Calculated properties

Q: What does rev-vdW-DF2 give for GeInTe3 (space group R-3) (remark: doubtful: the gap is so narrow that the bands may be inverted)?
A: The conduction-band effective mass is 0.07 m0.

Task: estimate the HSEsol+SOC result for Cu5O4PTe (space group P4/nmm).
Answer: conduction-band effective mass 0.26 m0

Task: estimate the DFT-HSE06 result for Li2MgNa2Te4Zn (space group Cm) (under uniaxial strain of +2.4% in the [010] direction).
Answer: conduction-band effective mass 0.19 m0

Task: estimate the GLLB-SC result for Br2ISn (space group C2/m).
Answer: conduction-band effective mass 1.14 m0